At the r²SCAN level, SrFeOSe in Pnma, orthorhombic shows an average spin moment per Fe atom including induced moments of 4 μB.

According to r²SCAN, tetragonal ZrF4 has a shear modulus μ of 58.4 GPa, a Young's modulus of 148 GPa, a Poisson coefficient of 0.27, a mass per unit volume of 4.58 g cm⁻³, a modulus of hydrostatic compression of 106 GPa and a universal anisotropy factor AU of 3.3. Measurements on ZrF4 (C2/c) find a density of 4.5 g/cm³.

According to r2SCAN+rVV10, C20H19ClN2O in P1, triclinic has a first-neighbor distance r(H–O) of 0.99 Å, a first-neighbor distance r(H–N) of 1.07 Å, a first-neighbor distance r(C–H) of 1.08 Å, a first-neighbor distance r(C–N) of 1.34 Å, a dNN(C–C) of 1.39 Å and a first-neighbor distance r(H–Cl) of 2.09 Å.

At the r²SCAN level, the 237Np Mössbauer resonance in K3PaNp2O9 in C2, monoclinic shows a Np IS vs. NpAl2 of -36 mm/s.

According to r2SCAN+rVV10, RbLiHfSe3 in Cmcm, orthorhombic has a per-atom electron population of the occupied Rb(4p) states of 6.0, an occupied Rb 4p band center relative to the valence band maximum of -10.62 eV, a per-atom electron population of the occupied Hf(5d) states of 2.6, a per-atom electron population of the occupied Se(4p) states of 4.9 and an occupied Se 4p band center relative to the valence band maximum of -2.10 eV.

According to r²SCAN, Ni7Au2 in P-31m, trigonal has a formation energy of 0.1 eV per atom.

At the r²SCAN level, TiCo2Sn2 in Pmmn, orthorhombic shows a mean net atomic charge of Ti from Bader analysis of 1.34 e, a mean net atomic charge of Co from Bader analysis of -0.74 e and a mean net atomic charge of Sn from Bader analysis of 0.07 e.

According to r²SCAN, CoIr5Al6 in Cmmm, orthorhombic has an elastic modulus c11 of 417 GPa, an elastic modulus c12 of 126 GPa, an elastic modulus c13 of 158 GPa, an elastic modulus c22 of 417 GPa, an elastic modulus c23 of 157 GPa and an elastic modulus c33 of 400 GPa.